Task: estimate the LAK on r2SCAN geometries result for a Zn atom (bonded to 4 O; 3.44 Å from the defect) at an O vacancy (charge +2; the missing O was bonded to 2 In and 2 Zn; nearest metals In at 2.1 Å, Zn at 2.6 Å, Zn at 2.6 Å, In at 2.7 Å and Zn at 3.2 Å) in amorphous In-Zn oxide (In:Zn = 1:3) (remark: such values missed their lab check; a learned potential made the glass; includes a lasting rearrangement of the glass).
Answer: electric quadrupole interaction constant C_Q(⁶⁷Zn) -18.8 MHz